Formula; Symmetry; System; Theory; Phonon contribution to the resistivity at 77 K from Ziman's formula with the r2SCAN functional and any spin-orbit coupling (SOC) correction [micro-ohm cm]
HfTa2N; P4/nmm; -; the Boltzmann equation for a metal (r2SCAN, scaled by Ziman's formula, with PBEsol's spin-orbit correction); 6.59
Ta3Ga2; P4/mbm; -; the Boltzmann equation for a metal (r2SCAN, scaled by Ziman's formula, with PBEsol's spin-orbit correction); 3.13
ScHf2N3; Immm; spin-orbit: if heavy; the Boltzmann equation for a metal (r2SCAN, scaled by Ziman's formula, with PBEsol's spin-orbit correction); 1.11
Ti3Os2Zn; P-3m1; spin-orbit: if heavy; the Boltzmann equation for a metal (r2SCAN, scaled by Ziman's formula, with PBEsol's spin-orbit correction); 4.86
Ta6W5Ru; Immm; -; the Boltzmann equation for a metal (r2SCAN, scaled by Ziman's formula, with PBEsol's spin-orbit correction); 1.01
Y5Cu2Bi; I4/mcm; -; the Boltzmann equation for a metal (r2SCAN, scaled by Ziman's formula, with PBEsol's spin-orbit correction); 32.75
Pt3Cu4Zn; Immm; -; the Boltzmann equation for a metal (r2SCAN, scaled by Ziman's formula, with PBEsol's spin-orbit correction); 1.63
Ta3GaSi; Pmc21; spin-orbit: if heavy; the Boltzmann equation for a metal (r2SCAN, scaled by Ziman's formula, with PBEsol's spin-orbit correction); 6.65
Sc4TaRu5; P4/mmm; -; the Boltzmann equation for a metal (r2SCAN, scaled by Ziman's formula, with PBEsol's spin-orbit correction); 1.03
rock-salt SnAs; -; -; the Boltzmann equation for a metal (r2SCAN, scaled by Ziman's formula, with PBEsol's spin-orbit correction); 1.74
Sc5GeTe4; I4/m; -; the Boltzmann equation for a metal (r2SCAN, scaled by Ziman's formula, with PBEsol's spin-orbit correction); 7.06
Hf4ZnC2N; R-3m; -; the Boltzmann equation for a metal (r2SCAN, scaled by Ziman's formula, with PBEsol's spin-orbit correction); 4.00
AuInAl; P4/nmm; -; the Boltzmann equation for a metal (r2SCAN, scaled by Ziman's formula, with PBEsol's spin-orbit correction); 1.40
TaBeB; P-6m2; -; the Boltzmann equation for a metal (r2SCAN, scaled by Ziman's formula, with PBEsol's spin-orbit correction); 1.19
Hf2Ge; I4/mcm; -; the Boltzmann equation for a metal (r2SCAN, scaled by Ziman's formula, with PBEsol's spin-orbit correction); 4.12
HfZrIr2; Cmcm; -; the Boltzmann equation for a metal (r2SCAN, scaled by Ziman's formula, with PBEsol's spin-orbit correction); 2.61
YThN2; R-3m; -; the Boltzmann equation for a metal (r2SCAN, scaled by Ziman's formula, with PBEsol's spin-orbit correction); 3.25
Al2Hf5N3; R-3m; -; the Boltzmann equation for a metal (r2SCAN, scaled by Ziman's formula, with PBEsol's spin-orbit correction); 4.95
Sc2GaSn3; I41/amd; -; the Boltzmann equation for a metal (r2SCAN, scaled by Ziman's formula, with PBEsol's spin-orbit correction); 4.94
YPtGe; Pnma; -; the Boltzmann equation for a metal (r2SCAN, scaled by Ziman's formula, with PBEsol's spin-orbit correction); 7.14
CaAuIn2; Cmcm; -; the Boltzmann equation for a metal (r2SCAN, scaled by Ziman's formula, with PBEsol's spin-orbit correction); 3.52
La5SnTe4; I4/m; -; the Boltzmann equation for a metal (r2SCAN, scaled by Ziman's formula, with PBEsol's spin-orbit correction); 6.08
HfTiN2; P63/mmc; spin-orbit: if heavy; the Boltzmann equation for a metal (r2SCAN, scaled by Ziman's formula, with PBEsol's spin-orbit correction); 4.24
Ac4N3; R-3m; -; the Boltzmann equation for a metal (r2SCAN, scaled by Ziman's formula, with PBEsol's spin-orbit correction); 9.93
TaTe3; Cmcm; -; the Boltzmann equation for a metal (r2SCAN, scaled by Ziman's formula, with PBEsol's spin-orbit correction); 12.68
Sc4Bi3Se; R-3m; spin-orbit: if heavy; the Boltzmann equation for a metal (r2SCAN, scaled by Ziman's formula, with PBEsol's spin-orbit correction); 10.12
AgSnSe2; R-3m; -; the Boltzmann equation for a metal (r2SCAN, scaled by Ziman's formula, with PBEsol's spin-orbit correction); 7.12
Hf2CdN; P63/mmc; -; the Boltzmann equation for a metal (r2SCAN, scaled by Ziman's formula, with PBEsol's spin-orbit correction); 4.11
Sc4TaN5; Immm; -; the Boltzmann equation for a metal (r2SCAN, scaled by Ziman's formula, with PBEsol's spin-orbit correction); 7.74
W; Im-3m; -; the Boltzmann equation for a metal (r2SCAN, scaled by Ziman's formula, with PBEsol's spin-orbit correction); 0.68
Sc5GeTe5; C2/m; -; the Boltzmann equation for a metal (r2SCAN, scaled by Ziman's formula, with PBEsol's spin-orbit correction); 5.57
NaIrP; P4/nmm; -; the Boltzmann equation for a metal (r2SCAN, scaled by Ziman's formula, with PBEsol's spin-orbit correction); 17.86